DFT results

* bare Mo(110), reaction CF3COOH → C2OF3* + O* + H* (in which further bonds part too), 1.12 nm² cell: RPBE//r2SCAN+rVV10 (remark: not checked against measurements; other bonds change too) reaction energy (from the separated reactants to the adsorbed products, with the surface annealed) -3.22 eV
* monoclinic HfO2, Hf-site Ta, charge 0, spin 1/2, about C1 symmetry, nucleus: Hf with 7 O at 2.04 to 2.24 Å, 3.42 Å from the atom with the most spin: HSE06 net spin on the atom (in its Voronoi cell) 0.008 electrons, net s spin on the atom (in its PAW sphere) 0.001 electrons, net d spin on the atom (in its PAW sphere) 0.007 electrons
* OH_ads → H_ads + O_ads on NiAl(110), Al/Ni-terminated: harmonic transition-state theory on r2SCAN+rVV10//rev-vdW-DF2 (remark: the same calculation in rev-vdW-DF2 missed its lab check on barriers) log10 of the forward rate constant in s⁻¹ (200 °C) 3.9, log10 of the forward rate constant in s⁻¹ (300 °C) 5.4, log10 of the forward rate constant in s⁻¹ (400 °C) 6.5, log10 of the backward rate constant in s⁻¹ (300 °C, per site at unit coverages) 1.1
* gas-phase ion-pair formation e⁻ + ZrCl2(OMe)2 → ZrCl2(OMe)⁺ + OCH3⁻ + e⁻: B2GP-PLYP-D3(BJ)//ωB97X-D3(BJ) (remark: not checked against measurements) thermochemical threshold energy at 0 K 10.63 eV
* diamond cubic Si (Fd-3m), Be on Si's site, net spin 1 μB at charge -1 and 0 μB at charge -2: HISS (remark: such values missed their lab check) emission width at 0 K (electron capture at charge -1) 0.24 eV, emission width at 0 K (hole capture at charge -2) 0.17 eV
* Ir(111)-(2×2) with 0.25 ML of O in fcc sites, C atom (in C4F5; bonded to F and C, and to O of the surface) of reacted hexafluorobutadiene (split into F (on Ir) and C4F5 (on Ir and O)), surface coverage 0.98 nm⁻²: PBEsol ΔSCF on r2SCAN+rVV10 geometries (remark: not checked against measurements; other products may be lower) core-level C 1s binding-energy shift (relative to C bonded to 2 F and C in gaseous C4F6, after adding the adsorbate-free surface's work function) -2.49 eV
* GaN in the P63mc structure containing 6.1×10²⁰ magnesium impurities per cubic centimeter on 1.39% of the gallium lattice positions, ordered array of charge-neutral dopants, undoped r2SCAN cell parameters, dopant point group 3m: r2SCAN (remark: not checked against measurements) mean nearest-neighbor distance of Mg 2.031 Å, shortest nearest-neighbor distance of Mg 2.029 Å, longest nearest-neighbor distance of Mg 2.037 Å, displacement of Mg from the lattice site 0.01 Å, mean nearest-neighbor distance of the replaced atom in the undoped host 1.948 Å
* 4H-SiC, C vacancy complexed with C-site Cl, hh configuration (hexagonal C site + hexagonal C site), total magnetic moment 0 μB for q = +1 and 1 μB for q = 0: HSE06 (remark: such energies were too low in their lab check) vertical emission energy if radiative (electron capture at charge +1) 0.15 eV, vertical photoionization energy (electron release from charge 0) 1.30 eV, vertical emission energy if radiative (hole capture at charge 0) 1.85 eV, vertical photoionization energy (hole release from charge +1) 2.99 eV
* Mo substituting for Si at the coincidence interface of tetragonal MoSi2(110) with two sheets of graphene, area per antisite: 0.71 nm², matched surface cells: 4:13, rotation: 13.9°, graphene strain: 2.1% and 1.8%: rev-vdW-DF2 (remark: the same calculation in r2SCAN missed its lab check; an idealized interface, with no sites tried inside the graphene) Rice-Wang change in the work of separation per antisite atom (negative if embrittling) (antisite atom on the MoSi2 fracture surface) 0.13 eV
* reaction Ru(cymene)(chd)* → Ru(cyclo[C(CH(CH3)2)CHCHC(CH2)CHCH])(chd)* + H* on Ru(0001) precovered with 5.0 H per nm², 1.59 nm² cell, chd: 1,3-cyclohexadiene, cymene: p-cymene: harmonic transition-state theory on rev-vdW-DF2 (remark: this method missed its lab check on clean surfaces' barriers; the search may have missed a lower arrangement of the layer; any barrier to entering the layer is left out; may be too fast, as any rise to the separated fragments isn't counted) log10 of the reaction probability per collision from the gas (300 °C, if the layer doesn't block it) 0.0
* diamond (C), substitutional Pd dopant, q = +1, 1 unpaired spin, defect density 1e20 cm⁻³, without phonon-carrier scattering: HSE06 (partly with r2SCAN force constants) + T-matrix and Boltzmann transport (remark: the same calculation in r2SCAN missed its lab check on dopants that give free carriers; leaves out scattering by the defect's spin or reorientation; rough, as its spin state depends on the k-points) lattice thermal conductivity at 300 K (free paths limited by boundaries to 20 nm) 62.5 W/(m K), lattice thermal conductivity at 300 K (free paths limited by boundaries to 100 nm) 163 W/(m K), lattice thermal conductivity at 300 K (free paths limited by boundaries to 1000 nm) 286 W/(m K)
* solid Ga(iPr-guan)2(NMe2), molecular crystal, space group P21/c, 4 formula units per primitive cell: PBE0-D4//rev-vdW-DF2 (remark: the same calculation in rev-vdW-DF2 missed its lab check on differences between like compounds) static sublimation energy (no vibrations) 108.5 kJ/mol, sublimation enthalpy at 298 K (estimated as the static energy minus 2RT) 103.5 kJ/mol, D4 dispersion part of the static sublimation energy 124.8 kJ/mol